Computed values

interface between Ag (001) and C-terminated tungsten carbide-structured MoC (0001)
functional: r²SCAN+rVV10
W_sep: 2.74 J/m2
work of adhesion (lesser of the work of separation and twice the metal surface energy): 2.59 J/m2
contact angle θ: 0 °
interlayer distance at the interface: 1.68 Å